DFT results

KMn2AsTe in I4mm | r2SCAN+rVV10 | mass density: 4.51 g/cm^3 | cohesive energy: 3.43 eV/atom
AgCoF₆ in P1̄ | r2SCAN+U | mass density: 4.54 g/cm^3 | energy above the lowest-energy combination of other phases: 15 meV/atom
RbHg₃ in P6₃/mmc | r²SCAN | mass density: 8.56 g/cm^3 | energy above the lowest-energy combination of other phases: 19 meV/atom | cohesive energy: 0.77 eV/atom | DOS at the Fermi level: 0.50 per eV per atom
KCrFeP₂ in P4/nmm | r²SCAN | mass density: 3.40 g/cm^3 | cohesive energy: 3.66 eV/atom | DOS at the Fermi level: 0.427 per eV per atom
BaBi4O6Br2 in I4/mmm | r2SCAN+rVV10 | mass density: 8.03 g/cm^3 | energy above the lowest-energy combination of other phases: 136 meV/atom | cohesive energy: 4.04 eV/atom | DOS at the Fermi level: 0.10 per eV per atom
RbSiON in Pca2₁ | r²SCAN | mass density: 4.09 g/cm^3 | energy above the lowest-energy combination of other phases: -35 meV/atom | cohesive energy: 5.08 eV/atom
Ba3Al4Ge2 in P-62m | r²SCAN | mass density: 4.15 g/cm^3 | cohesive energy: 3.63 eV/atom | DOS at the Fermi level: 0.50 per eV per atom
pyrite-type PdAs₂ | r²SCAN | mass density: 7.77 g/cm^3 | energy above the lowest-energy combination of other phases: -101 meV/atom | cohesive energy: 3.63 eV/atom | DOS at the Fermi level: 0.15 per eV per atom; vs experiment: density 7.94 g/cm³ (pyrite, 298 K)
Fe₂SbO₆ in Cm | r²SCAN | mass density: 5.82 g/cm^3 | energy above the lowest-energy combination of other phases: 33 meV/atom | cohesive energy: 4.72 eV/atom
Be₂InF₇ in C2/m | r²SCAN | mass density: 2.70 g/cm^3 | cohesive energy: 4.80 eV/atom
K₅Th₂F₁₃ in Cmc2₁ | r²SCAN | mass density: 4.57 g/cm^3 | energy above the lowest-energy combination of other phases: 13 meV/atom | cohesive energy: 5.16 eV/atom
ordered K₀.₅Li₀.₅SrF₃ in Cmc2₁ | r²SCAN | mass density: 3.36 g/cm^3 | cohesive energy: 4.81 eV/atom
ZrNi3 in Pm-3m, no spin | r²SCAN | mass density: 8.64 g/cm^3 | cohesive energy: 5.31 eV/atom | DOS at the Fermi level: 0.365 per eV per atom; vs experiment: ZrNi3 (P63/mmc): density 8.3 g/cm³
K₂AlF₅ in P4/mmm | r2SCAN+rVV10 | mass density: 2.65 g/cm^3 | energy above the lowest-energy combination of other phases: 22 meV/atom | cohesive energy: 4.81 eV/atom; vs experiment: K2AlF5 (K2AlF5-2, orthorhombic Pbcn): density 2.959 g/cm³ (single crystal, 293 K, X-ray density, single-crystal X-ray diffraction)
CaBeSi in P6₃/mmc | r²SCAN | mass density: 2.25 g/cm^3 | energy above the lowest-energy combination of other phases: 17 meV/atom | cohesive energy: 3.91 eV/atom | DOS at the Fermi level: 0.21 per eV per atom
Na₂ThF₆ in P6̄2m | r²SCAN | mass density: 5.56 g/cm^3 | energy above the lowest-energy combination of other phases: -33 meV/atom | cohesive energy: 5.32 eV/atom